First-principles data

## clean c-TaN(100) with a distorted structure, surface Ta atom (bonded to 5 N, and to Ru of the adsorbate; level with the adsorbate-free surface's top heavy atom) beside intact adsorbed Ru(EtCp)2, adsorbate coverage of 0.65 per nm²
PBEsol ΔSCF on r²SCAN+rVV10 geometries results
remark: its lab check passed, but had no case like this; the thin slab distorts; the surface is metastable, as it has a lower form; a lower magnetic state wasn't used; partly dissociated, with a bond stretched by over 18%; the slab is probably too thin, so it may be 0.4 eV off; a bond of the surface opens
core-level Ta 4f7/2 binding-energy shift (relative to the substrate's own line): -0.19 eV